## monoclinic ZrO2 in P21/c, N on O's site next to a vacancy of O, charge -1, on the O site with 4 Zr at 2.15 to 2.27 Å, atom: Zr with 5 O at 2.08 to 2.25 Å and 1 N at 2.14 Å, 2.1 Å from the defect
r2SCAN ΔSCF results
remark: such values missed their lab check, which had only other elements
Zr 3d binding energy shift with respect to the pristine bulk: -1.37 eV
Zr 3d BE shift due to initial-state effects, relative to the perfect lattice: -0.77 eV
final-state term of the Zr 3d CLS (referenced to the defect-free bulk): -0.60 eV